- MnFe3Al2 (Cmmm): DFT-PBEsol magnetic moment 0.26 Bohr magnetons per atom
- Nb2WVS8 (Cmmm): DFT-PBEsol magnetic moment 0.05 Bohr magnetons per atom
- Co2Au2TeO6 (No. 12): optB86b-vdW+SOC magnetic moment 0.54 Bohr magnetons per atom
- InVF6 (Fm-3m): DFT-r2SCAN magnetic moment 0.25 Bohr magnetons per atom
- CrNa3I6 (No. 163): r2SCAN+rVV10 magnetic moment 0.30 Bohr magnetons per atom
- MnAg2SeO6 (No. 146), spin-parallel state: BLYP magnetic moment 0.29 Bohr magnetons per atom
- Fe2YGe2 (No. 139), +0.75% (001) biaxial strain: PBEsol+SOC magnetic moment 0.16 Bohr magnetons per atom
- GaIr4Mn3 (No. 47), -0.8% (001) biaxial strain: DFT-PBEsol (remark: doubtful) magnetic moment 0.42 Bohr magnetons per atom
- FeCo2Pt3 (Cm): optB88-vdW magnetic moment 1.19 Bohr magnetons per atom
- VSe2 (P-3m1), spins alternating (0001) planes: vdW-DF-C09 (remark: doubtful) magnetic moment 0.00 Bohr magnetons per atom
- PtFeMnTi (No. 47), uniaxially strained by -1.2% along [001]: AM05 magnetic moment 1.10 Bohr magnetons per atom
- Fe2ScY5O2 (No. 38): DFT-PBEsol (remark: doubtful) magnetic moment 0.01 Bohr magnetons per atom
- RuNi2Cu5 (C2/m): SCAN magnetic moment 0.33 Bohr magnetons per atom
- TiMoTaO6 (P-31c): DFT-HSE06 magnetic moment 0.33 Bohr magnetons per atom
- EuAg2Si2 (I4/mmm), +1.6% biaxial strain in the (110) plane: DFT-PBEsol magnetic moment 1.35 Bohr magnetons per atom
- Ru3Si (Fm-3m): DFT-r2SCAN magnetic moment 0.76 Bohr magnetons per atom